Simulation summary

TlI7 in P2/m | DFT-HSE06 | computed electronic band gap 1.20 eV
monoclinic SnSO4 in C2 | DFT-PBE | computed electronic band gap 3.55 eV
LuTaO4 in I41/a | r2SCAN+rVV10 | computed electronic band gap 4.85 eV
tetragonal KAgO in I4/mmm | DFT-PBE | computed electronic band gap 1.49 eV
trigonal Li5CuS3 in P3m1 | DFT-HSE06 | computed electronic band gap 3.22 eV
tetragonal InAlSiSe4 in I-4 | DFT-HSE06 | computed electronic band gap 2.47 eV
tetragonal NaAlGeSe4 in I-4 | GW (G₀W₀@r2SCAN) | computed electronic band gap 3.52 eV
cubic K2ZnF4 in Fd-3m | DFT-HSE06 | computed electronic band gap 7.30 eV